Simulation summary

At the PBE0-D3(BJ) level, the gas-phase reaction AlFCl2 → AlCl2 + F shows a Al-F distance to the leaving ligand in the reactant of 1.633 Å, a total Wiberg-Mayer bond order to the leaving ligand of 0.65, a relaxed force constant of the bond that breaks of 493 N/m, a Bader charge on the leaving ligand in the reactant of -0.86 e and an electronic dissociation energy to unrelaxed fragments of 621 kJ/mol.